First-principles data

| formula | space group | method | result | expt. |
|---|---|---|---|---|
| monoclinic rubidium tetrabromoaurate(III) (RbAuBr₄) | P2₁/c | r2SCAN | calculated density 4.80 g cm⁻³; ΔE vs. competing phases -30 meV atom⁻¹; E_coh 2.47 eV per atom | RbAuBr4 (phase not stated): density 4.92 g/cm³ (pycnometry) |
| orthorhombic S₃SnTi | Pnma | r2SCAN+rVV10 | atomic volume 21.5 A^3/atom | - |